Calculated properties

1. a free-standing (111) film of 4 cation layers cut from polar orthorhombic (Pca21) HfO2, polar axis c, with 1 × (F⁻ added on the positive face and O replaced by F on the negative face) per 45 Å² cell: r²SCAN+rVV10 (remark: not checked against measurements) polar displacement at the film centre normalised to bulk, projected on the bulk polarisation direction 101 %, abs. IP polar displacement, cations vs. anions, film center 0.225 Å, cation off-centring towards the positive face, measured relative to the anions at the film centre 0.184 Å